DFT results

## a-In-Ga-O (cation ratio In:Ga = 3:1), In atom (bonded to 6 O; 2.76 Å from the defect) at interstitial H (charge -1; as a hydroxyl; nearest metals In at 2.6 Å, In at 2.8 Å, In at 2.8 Å, In at 2.9 Å and Ga at 3.0 Å)
r2SCAN meta-GGA results
remark: such values missed their lab check, which had only other elements; a learned potential made the glass; the structure isn't a minimum in HSE06; it may ionize in a larger cell; metals trap two of the electrons, and in HSE06 such forms are almost never as stable as charge +1; includes a lasting rearrangement of the glass
indium-115 quadrupolar coupling C_Q: -156 MHz
quadrupolar asymmetry: 0.41